Computed values

At the PW6B95-D3(BJ)//ωB97X-D3(BJ) level, the gas-phase proton-transfer reaction SnClI + HI → SnI2 + HCl (remark: the same calculation in ωB97M-V missed its lab check on activation energies) shows an activation enthalpy at 298 K (from separated reactants, singlet path) of -16.2 kJ/mol.

At the HSE06 ΔSCF on r2SCAN+rVV10 geometries level, a C atom (bonded to 3 H and Al; C-Al 1.99 Å) of intact adsorbed AlMe3 on HfO2 (amorphous, 6.7 surface F per nm²) (θ = 0.84 nm⁻²) (remark: its lab check passed, but had no case like this; one small patch, and a learned potential made the glass; the surface is metastable, as it has a lower form) shows a core-level C 1s binding energy (from the vacuum level of the adsorbate-free surface, calibrated to one measured line) of 288.79 eV.

At the level of a mean-field microkinetic model on r2SCAN+rVV10//rev-vdW-DF2 (worse than guessing on published processes), the Cu(P(CH3)3)(acac) + (CH3)2NNH2 thermal ALD process for Cu on Cu(111) (doses: 10 Pa for 2 s then 100 Pa for 10 s, with 5 s purges, acac: acetylacetonate) (remark: this model missed its lab check; the model has no sink for the precursor's carbon, so any that stays limits growth; saturation is unsure, as dense layers rebuild the surface; unlimited, CVD-like growth from an endless supply of gas; not yet steady) shows a net Cu growth per cycle (100 °C) of 990 atoms/nm².

According to HISS, O interstitial near the amorphous HfO2/amorphous In2O3 interface (d = 6.9 Å from interface 1 into a-In2O3, bonding: 2 O (q = +2), 4 In (q = -2)) (remark: one site in one model; its depth differs with its charge; the same calculation in HSE06 missed its lab check) has an effective correlation energy U (charge +1) of -0.37 eV, an effective correlation energy U (charge 0) of 1.71 eV and an effective correlation energy U (charge -1) of -1.69 eV.

At the HSE06 level, Pd on Si's site next to interstitial H in diamond cubic Si (Fd-3m) (in its lowest form at each charge) shows a change in formation energy at a hydrostatic volume change of -1.5% (charge +1, Fermi level at the valence band top) of 8 meV, a change in formation energy at a hydrostatic volume change of +1.5% (charge +1, Fermi level at the valence band top) of -10 meV, a change in formation energy at +2% biaxial strain in the (001) plane in the most favourable orientation (charge +1, Fermi level at the valence band top) of -43 meV, a change in formation energy at -1% strain under uniaxial stress along [110] in the most favourable orientation (charge +1, Fermi level at the valence band top) of 28 meV and a change in formation energy at +1% strain under uniaxial stress along [110] in the most favourable orientation (charge +1, Fermi level at the valence band top) of -93 meV.

At the harmonic transition-state theory on r2SCAN+rVV10//rev-vdW-DF2 level, H transfer to the surface, BH2OC(CH3)(CHC(CH3)(O))* → BHOC(CH3)(CHC(CH3)(O))* + H*, on Rh(100) (remark: the same calculation in rev-vdW-DF2 missed its lab check on barriers) shows a log10 of the reaction probability per collision from the gas (300 °C) of 0.0.

At the r2SCAN level, N on O's site next to Y on Zr's site in HfZrO4 (Pc) (polar orthorhombic phase, Hf and Zr in alternate (001) planes, charge 0, at a 3-fold site of O, C1 symmetry) shows a bond length N-O (at the defect) of 1.546 Å and a net spin moment of 0 μB.

At the TASK level, V_N near the a-Al2O3/a-Si3N4 interface (interface 2, depth 3.1 Å into a-Si3N4, 3 silicon neighbors) (remark: one site in one model; a metastable level in HSE06; the same calculation in HSE06 missed its lab check) shows a transition level above valence band of amorphous Si3N4 (0/-1) of 2.03 eV.

According to ωB97M-V//ωB97X-D3(BJ), the gas-phase dissociative electron attachment e⁻ + Y(NMe2)3 → Y(NMe2)2⁻ + NMe2 (remark: not checked against measurements) has a thermochemical threshold energy at 0 K of 2.81 eV.

At the HSE06 on r2SCAN geometries level, an O atom (bonded to 3 In and 1 Zn at 2.02 to 2.24 Å) in amorphous InGaZnO_x (In/Ga/Zn molar ratio 2/1/2) (defect-free quenched configuration #6) (remark: such values missed their lab check; a learned potential made the glass) shows a quadrupole coupling C_Q of ¹⁷O of 2.60 MHz.

At the r2SCAN+rVV10 level, one Mo atom on a substrate-free 1H-MoTe2 single layer with an isolated Te vacancy in the upper atomic plane of Te (remark: this method missed its lab check) shows a binding energy (at its deepest site, against the free atom, positive if bound) of 4.48 eV, an energy relative to the free atom (at the transition state for passing through) of -2.20 eV, an energy relative to bulk Mo (at its deepest site) of 1.51 eV, an energy relative to bulk Mo (at the transition state for passing through) of 3.79 eV, an energy relative to an adatom on the pristine sheet (at its deepest site) of -3.44 eV and an energy relative to an adatom on the pristine sheet (at the transition state for passing through) of -1.16 eV.

At the ωB97X-D3(BJ) level, the transition state of the gas-phase oxygen transfer Ir(EtCp)(CO) + N2O → IrO(EtCp)(CO) + N2 (triplet pathway) shows a N-O distance (breaking bond) of 1.30 Å, a N-O Mayer bond order (breaking bond) of 1.19, a Ir-O distance (forming bond) of 2.37 Å and a Ir-O Mayer bond order (forming bond) of 0.30.

According to HSE06 on r2SCAN geometries, an H atom (neighbours Ga at 1.68 Å (which has 4 O), Zn at 1.71 Å (4 O), Zn at 2.20 Å (4 O); nearest O at 2.38 and 2.41 Å) at an O vacancy holding one H (charge 0; as H on metal; the missing O was bonded to 2 Ga and 2 Zn; nearest metals Ga at 1.8 Å, Zn at 1.8 Å, Zn at 2.5 Å, Ga at 2.6 Å and Zn at 3.3 Å) in amorphous In-Ga-Zn oxide (In:Ga:Zn = 1:1:4) (remark: a learned potential made the glass; it may ionize in a larger cell; this form is never the stable one in HSE06) has a net s spin on the atom (in its PAW sphere) of 0.002 electrons.

According to B2GP-PLYP-D3(BJ)//ωB97X-D3(BJ), the gas-phase dissociation PMe2(NEtMe) → PMe2 + NEtMe (remark: not checked against measurements) has a bond dissociation energy at 0 K of 2.89 eV.

According to r2SCAN, P-segregated Ru(0001)/TiN(001) coincidence interface (solute occupying the most compressed Ru site, one per 1.01 nm², surface cells matched 16:11, rotated by 4.3°, TiN strained 3.1% and -0.2%) (remark: not checked against measurements; an idealized interface, with no sites tried inside the TiN) has a segregation energy from a substitutional site in bulk Ru (negative if bound) of -0.91 eV.

According to HSE06 ΔSCF on r2SCAN+rVV10 geometries, an F atom (bonded to Ti; accepting an H bond from O; one of 4 alike) of intact adsorbed TiF4 on OH-terminated α-quartz SiO2(0001) with 9.7 OH nm⁻² as geminal silanols (θ = 0.70 nm⁻²) (remark: its lab check passed, but had no case like this) has a core-level F 1s binding energy (from the vacuum level of the adsorbate-free surface, calibrated to one measured line) of 690.24 eV.

According to r2SCAN+rVV10, the manganese–oxygen vacancy pair (Mn on the Ti site) located at the 180° (100) domain boundary in tetragonal BaTiO3 (defect in charge state 0 at (0.5, 0.5, 0.5) and (0.5, 0.5, 0) of the paraelectric reference cell, a and b held at the SrTiO3 values, areal density one per 65 Å² of wall) (remark: not checked against measurements; one structure has almost no gap; the defect partly reverses its neighbours) has a binding energy to the wall (positive if they attract) of 0.052 eV and a size of its energy difference between the two domains of 0.000 eV.

According to r2SCAN, migration of the vanadium interstitial in MoC (P-6m2) (remark: not checked against measurements) has a migration barrier (within the (001) plane) of 1.75 eV, a upper bound on the migration barrier (in all three dimensions) of 2.85 eV and a solution energy at the highest saddle (against bulk V) of 8.22 eV.

According to HISS, oxygen vacancy near the SiO2/GaN(1-100) interface (interface 1, depth 4.5 Å into a-SiO2, 2 silicon neighbors) (remark: one site in one model; a metastable level in HSE06; not converged with the cell's size; the same calculation in HSE06 missed its lab check) has a transition level above valence band of GaN (+2/+1) of 1.70 eV.

According to RPBE//r2SCAN+rVV10, the reaction SiH4(g) → SiH3* + H* (dissociative adsorption; SiH3 goes to the As atom and H to the Ga atom) at two top atoms that face each other across a trough (bare Ga and bare As) on GaAs(110) clean surface (in-plane supercell area 1.35 nm²) (remark: r2SCAN+rVV10 missed its lab check on barriers) has an activation barrier (from the adsorbed state) of 0.85 eV, a transition-state energy (relative to the separated reactants) of 1.01 eV, a reverse barrier of 0.63 eV and an overall barrier (largest rise from any state to a later one) of 1.01 eV.

According to r2SCAN+rVV10 with PBEsol's Born charges and ε∞, B1 CaO with 1 substitutional Ba on the Ca sublattice per 16-formula-unit supercell (stress-free, space group Im-3m, pseudocubic axes a ≤ b ≤ c, single domain at 0 K and fixed strain) (remark: not checked against measurements) has a permittivity between fields of ±1 MV/cm (along c) of 17.2, a polarization induced by 1 MV/cm (along c) of 1.44 μC/cm² and an energy density stored at 1 MV/cm (along c) of 0.72 J/cm³.

According to RPBE on r2SCAN geometries, Sn impurity in NbSi2 (P6_222) (element-rich limits at μi = μi(pure element) or where a vacancy formation energy reaches zero, other compounds neglected) (remark: the same calculation in r2SCAN missed its lab check) has an equilibrium activation energy of diffusion by Si vacancies, from its most stable site (Nb-rich) of 2.04 eV and an equilibrium activation energy of diffusion by Si vacancies, from its most stable site (Si-rich) of 2.83 eV.

At the harmonic transition-state theory on rev-vdW-DF2 level, dissociation of adsorbed ZrF2 into ZrF* and F* on Al-terminated ZrAl3(110) (D0₂₃ structure) (remark: this method missed its lab check on barriers; the saddle has no imaginary mode on a rigid slab) shows a log10 of the forward rate constant in s⁻¹ (200 °C) of 3.3, a log10 of the forward rate constant in s⁻¹ (300 °C) of 5.0, a log10 of the forward rate constant in s⁻¹ (400 °C) of 6.2 and a log10 of the backward rate constant in s⁻¹ (300 °C, per site at unit coverages) of 6.2.

At the RPBE level, interstitial B at the coincidence interface of Al3Sc(111) with Si-terminated 3C-SiC(111) (1 solute per 1.16 nm², 4:13 surface unit cell match, twist angle 13.9°, SiC strain 4.1% and 4.1%) (remark: not checked against measurements; an idealized interface, with no sites tried inside the SiC) shows a segregation energy from an interstitial site in bulk Al3Sc (negative if bound) (most stable site) of -0.86 eV.